{"formula": "OH-covered wurtzite ZnO(0001) with 5.6 bridging OH groups per nm²", "case": "reaction OH* + EtOH → OEt* + H2O (surface group's replacement), slab model with a 1.08 nm² lateral cell", "xc": "r2SCAN+rVV10", "remark": "the polar slab has an unscreened field; the saddle covers only a later part of the step", "R(Zn-O) in the transition-state geometry, new bond [angstrom]": 2.07, "TS bond distance H-O, shorter of the two bonds formed in the reaction [angstrom]": 0.96, "distance between H and O at the transition state, the longer of two bonds the reaction forms [angstrom]": 1.04, "TS bond length of the shorter of the two O–H bonds that are cleaved [angstrom]": 1.51, "TS bond length of the longer of the two O–H bonds that are cleaved [angstrom]": 2.30, "length of the shortest of 3 scissile Zn–O bonds in the TS geometry [angstrom]": 2.00}